We ran DFT (r2SCAN) on ThZr<sub>2</sub>GeO<sub>8</sub> (C2) and found that its net magnetization is 0.00 μB per atom.
When the (01-12) surface of Sc3Ti4N8 (R-3m) is calculated with DFT (r2SCAN), the specific surface energy is 1.26 J/m^2.
When CdGa<sub>4</sub>Bi<sub>4</sub>S (R3m) is calculated with r2SCAN+rVV10, the net magnetization is 0.00 μB per atom.
We ran DFT (r2SCAN) on TiTa4N6 (P6322) and found that its average volume per atom is 10.8 Å3/atom.
We ran r2SCAN+D4 on TaNbSi4P8 (Pm) and found that its average volume per atom is 19.3 Å3/atom.
We ran DFT (r2SCAN) on Hf<sub>2</sub>TaO<sub>2</sub>N<sub>3</sub> (Cmcm) and found that its K<sub>0</sub> is 216 GPa.
We ran DFT (r2SCAN) on Cu<sub>3</sub>Ga (211) (Pm-3m) and found that its electron work function is 4.61 eV.
When Rb2AlOHF5 (P2) is calculated with r2SCAN+rVV10, the average volume per atom is 14.5 Å3/atom.
We ran r2SCAN+rVV10, from the optical spectrum on Mg<sub>2</sub>ScS<sub>3</sub> (P-3m1) and found that its Drude plasma energy ħω_p is 2.27 eV.
When Sc<sub>3</sub>In<sub>2</sub>Te<sub>6</sub> (C2/m) is calculated with r2SCAN+rVV10, the net magnetization is 0.00 μB per atom.
We ran DFT (r2SCAN) on NaFeS<sub>2</sub> (110) (Pna2<sub>1</sub>) and found that its VBM depth below vacuum is 5.32 eV.
We ran strained cells' stresses (r2SCAN+rVV10) on Mg<sub>11</sub>SnAs<sub>8</sub> (P-3m1) (temperature: 900, bands: hse06, carriers: electrons, doping: 19) and found that its longitudinal elastic constant c<sub>l</sub> (input to AMSET) is 96 GPa.
When Re<sub>2</sub>B (C2/m) is calculated with DFT (r2SCAN), the average volume per atom is 11.6 Å3/atom.
When Cu<sub>2</sub>Zn<sub>3</sub>(AsO<sub>4</sub>)<sub>3</sub> (P-1) is calculated with r2SCAN+U, the mass density is 4.58 g/cm^3.
We ran DFT (r2SCAN) on AlB2-type yttrium diboride and found that its r2SCAN pairing gap variation over the Fermi surface, with spin-orbit correction if any is 76 %, its intrinsic London penetration depth from r²SCAN, with any correction for spin-orbit coupling is 45 nm, its intrinsic coherence length ξ<sub>0</sub> (r²SCAN, SOC-corrected where applicable) is 739 nm, its λ × mean-squared phonon energy from r2SCAN (SOC correction included, if any) is 1009 meV² and its ω<sub>log</sub> (r2SCAN, with any SOC correction) is 39.2 meV.
When ZnMo<sub>3</sub>Te<sub>4</sub> (P1) is calculated with r2SCANh, the net magnetization is 0.00 μB per atom.